{"compound": "amorphous HfO2 with 6.7 OH per nm²", "system": "reaction O-H* + Y(MeCp)3 → O-Y(MeCp)2* + MeCpH (Y(MeCp)3 = tris(methylcyclopentadienyl)yttrium) at a full inhibitor layer of aniline (bound by aniline + OH* → C6H6N* + H2O; 4.2 per nm²), 1.19 nm² cell, gas at 10 Pa", "method": "transition-state theory on HSE06-D3(BJ)//r2SCAN+rVV10", "remark": "not checked against measurements; a surface atom is drawn up, over an unknown barrier; from a constrained structure, not a true saddle; one patch of a glass that a learned potential made; the final products' energy is unknown; with estimated vibrations", "log10 of the net rate per site in s⁻¹ at 150 °C, for this reaction in the absence of competing ones": -35.5, "log10 of the net rate per site in s⁻¹ at 250 °C, for this reaction in the absence of competing ones": -29.4, "log10 of the net rate per site in s⁻¹ at 350 °C, for this reaction in the absence of competing ones": -25.2}